Calculations on Te substituting for I in a sheet of InPbClI2 (8.33% Te-doped) with HSE (remark: doubtful) yield a work function Φ of 4.76 eV.
Calculations on CaPt2(10-10) (P63/mmc) (13.9 Å thick) with SOGGA yield a work function Φ of 3.27 eV.
With LDA, we obtain for a (100) surface slab of BaPdInSn2 (around 10 Å in thickness, indices relative to the ordered structure's axes, outermost In exchanged for Ga) a work function Φ of 3.54 eV.
With HSE, we obtain for YAgSn(10-10) (P63mc) (4.0 Å thick) (remark: doubtful) a work function Φ of 3.97 eV.
With GGA-PBEsol, we obtain for the (010) surface of La5FeAg2 (Pbam) (12.2 Å film) a work function Φ of 3.09 eV.
With HSEsol, we obtain for Pd2Ni3GeSi3(010) (Amm2) (5.4 Å thick) a work function Φ of 4.89 eV.
With LDA, we obtain for the (10-10) surface of Y3IrPd2Al3 (P-62m) (12.1 Å film) a work function Φ of 2.74 eV.
With rev-vdW-DF2, we obtain for a (100) surface slab of V4Rh5 (approximately 8 Å thick, {110} in cubic notation) a work function Φ of 4.59 eV.
With TASK, we obtain for HfAu4Ga(100) (Cmmm) (7.3 Å thick) a work function Φ of 4.41 eV.
Calculations on a (101) film of BaPt4Al4 (about 8 Å thick (on the ordered crystal's own axes), with In for the outermost Al) with HISS+SOC yield a work function Φ of 4.36 eV.
Calculations on Mg4IrCu(101) (P4/mmm) (9.1 Å thick) with HSE03 yield a work function Φ of 3.08 eV.
With HSE03, we obtain for Co3Ga2(110) (P4/mmm) (7.9 Å thick) (remark: doubtful: the cells may be in different spin or electronic states, so their differences needn't come from the stated change) a work function Φ of 4.42 eV.
Calculations on CaYIr(110) (F-43m) (11.9 Å thick) with N12-SX yield a work function Φ of 2.85 eV.
Calculations on HfZrSbAs(11-20) (P-6m2) (5.8 Å thick) with GGA-PBEsol yield a work function Φ of 4.12 eV.
Calculations on IrIn2O6(001) (P42/mnm) (19.7 Å thick) with r2SCAN+D3(BJ) yield a work function Φ of 4.74 eV.
With r²SCAN, we obtain for the (10-10) surface of Ca6NiSb2 (P-62m) (14.2 Å film) a work function Φ of 2.77 eV.